DFT results

## TiRhAu [C2/c]
HSE06 results
density of states within about 0.2 eV of the Fermi level: 0.239 states/eV per atom
shear modulus (Hill average): 45.86 GPa
Young's modulus (Hill average): 127.7 GPa
Poisson's ratio (Hill average): 0.392
longitudinal speed of sound in a polycrystal: 4.558 km/s
transverse speed of sound in a polycrystal: 1.918 km/s

## hexagonal ordered KBeP0.5As0.5 [P-6m2]
rSCAN results
volume: 22 Å³ per atom

## orthorhombic BeZnSe2 [Pna21], at p = 3 GPa
r²SCAN results
remark: without LO-TO splitting
highest zone-center phonon: 537 cm⁻¹

## cubic GdPd2In [Fm-3m]
PET-OMat-S (machine-learned potential) results
lowest optical phonon at the zone centre (negative if imaginary): 51.23 cm⁻¹

## rhombohedral Mg4SnSe2Te3 [R3m], (0001) plane strained biaxially by -1%
HISS+SOC results
volume: 25 Å³ per atom

## Ti3Mo2Zn [P4/mmm]
PET-OMat-S (machine-learned potential) results
remark: without LO-TO splitting
highest zone-center phonon: 278 cm⁻¹

## SbAsO2F2 [P1]
SevenNet-l3i5+D3(BJ) (machine-learned potential) results
volume: 17 Å³ per atom

## orthorhombic BeCdSSe [Pmc21]
r²SCAN results
static dielectric constant: 9

## trigonal InGa4AlSb6 [P3m1]
B3LYP results
calculated band gap: 0.8 eV

## tetragonal Ti2Pt2InBi [I-42d]
AM05 results
formation energy: -0.6 eV per atom

## Hg2SiS4 [I-4]
PBEsol+D3(BJ) results
calculated band gap: 1.2 eV

## SnZnSe2 [R3m]
HSE06+D3(BJ) results
formation energy: -0.5 eV per atom

## orthorhombic YRuO3 [Pnma]
HSE06 results
magnetic moment: 0.2 μB per atom

## trigonal La3ScS6 [P3m1]
SCAN0 results
calculated smallest direct gap: 3.769 eV

## rhombohedral ordered In0.2Ga0.8P0.4As0.6 [R3m]
HSE06 results
lowest optical phonon at the zone centre (negative if imaginary): 44.48 cm⁻¹

## rock salt cesium fluoride [Fm-3m], +1.6% axial strain in the [001] direction
PBEsol results
lowest optical phonon at the zone centre (negative if imaginary): 97.75 cm⁻¹